DFT results

* TiCs₂Br₄ (I4/mmm): r2SCAN+U+rVV10 electron density of states mass 3.6 m_e, effective density of conduction states at 300 K 1.7e+20 per cm³, distance to the next conduction band of its spin 0.71 eV, hole mass 6.2 m_e, hole density of states mass 7.0 m_e, effective density of valence states at 300 K 4.7e+20 per cm³